Formula	System	Functional	Remark	Gallium-71 quadrupolar coupling C_Q [MHz]	Asymmetry parameter of the nuclear quadrupole interaction
amorphous InGaZnO4 of low density (4.75 g/cm³)	Ga atom (neighbours O at 1.95, 1.99 and 2.02 Å; H at 1.56 and 1.85 Å; nearest metal Ga at 2.94 Å; 1.56 Å from the defect) at an O vacancy holding two H (charge 0; as two H on metals; the missing O was bonded to 1 Ga and 2 Zn; nearest metals Ga at 1.8 Å, Zn at 2.0 Å, Zn at 2.8 Å, In at 2.9 Å and Ga at 3.7 Å)	r2SCAN	such values missed their lab check; a learned potential made the glass	-37.7	0.85